* hydroxylated bixbyite In2O3(111) substrate with 3.4 × 10¹⁴ bridging OH groups/cm², surface O atom (bonded to 3 In, and to Ga of the adsorbate; 0.4 Å below the adsorbate-free surface's top heavy atom) beside the adsorbed product of the step O-GaMe2* + H2O → O-GaMe(OH)* + CH4 (earlier: GaMe3 binds at O-H and loses Me as CH4), surface coverage 0.56 nm⁻²: HSE06 ΔSCF on r2SCAN+rVV10 geometries (remark: its lab check passed, but had no case like this; the product may have lower forms) E_B(O 1s) (adsorbate-free surface E_vac = 0, calibrated to one experimental line) 534.34 eV, oxygen 1s core-electron binding energy shift (ΔCEBE) from the same level in the substrate 0.51 eV
* F-terminated Ge(111) (one F per surface Ge atom), etch step H(g) → H (on the site's neighbour Ge), with the surface's Ge-Ge parted (the first reaction of H• near the Ge-Ge back bond of (*Ge)2GeF2; once the site has reacted with 1 F2), 1.25 nm² supercell: HSE06-D3(BJ)//r2SCAN+rVV10 (remark: an adsorbed atom starts beneath the surface; its k-points omit Γ, so the gap may be too wide) computed thin-slab energy gap before the reaction step, taking surface states into account 1.84 eV, E_HOMO − E_vac of the slab before reaction -7.89 eV, vacuum-referenced lowest unoccupied eigenvalue of the slab prior to the step -6.05 eV, computed thin-slab band gap including surface states with the products adsorbed 0.88 eV